First-principles data

a-In–Ga–Zn–O with cation ratio In:Ga:Zn = 3:1:2, In atom (neighbours O at 2.08, 2.16, 2.20 and 2.29 Å; H at 1.79 Å; nearest metal In at 3.01 Å; 1.79 Å from the defect) at an O vacancy holding two H (charge 0; as two H on metals; the missing O was bonded to 4 In; nearest metals In at 2.1 Å, In at 2.2 Å, In at 2.5 Å, In at 2.5 Å and Ga at 3.6 Å) / r²SCAN (remark: such values missed their lab check, which had only other elements; a learned potential made the glass) / quadrupole coupling C_Q of ¹¹⁵In -229 MHz / field-gradient asymmetry η 0.68